Calculations on cubic CoSi2 in Fm-3m (fluorite-type structure, under a constant hydrostatic pressure of 4 GPa, in tension along [100], other stresses relaxed, stress and strain counted from the hydrostatic state) with DFT-r2SCAN (remark: run without spin, though a magnetic state lies lower at the highest stress) yield a separation of the neighboring silicon atoms pulled apart most under tensile loading to 0% strain of 2.639 angstrom, a separation of the neighboring silicon atoms pulled apart most under tensile loading to 1% strain of 2.666 angstrom, a separation of the neighboring silicon atoms pulled apart most under tensile loading to 2.5% strain of 2.705 angstrom, a separation of the neighboring silicon atoms pulled apart most under tensile loading to 5% strain of 2.771 angstrom, a separation of the neighboring silicon atoms pulled apart most under tensile loading to 7.5% strain of 2.837 angstrom and a separation of the neighboring silicon atoms pulled apart most under tensile loading to 10% strain of 2.903 angstrom.
Calculations on an ordered alloy with B on 1 of 8 Si sites in Si in Fd-3m (neutral Si7B cell of symmetry P-43m, in shear on (111) along [11-2], other stresses relaxed) with DFT-r2SCAN yield a Si–Si distance for the most elongated Si–Si neighbor pair under 36.8% shear strain of 2.560 angstrom and a Si–Si distance for the most elongated Si–Si neighbor pair under 38.5% shear strain of 3.117 angstrom.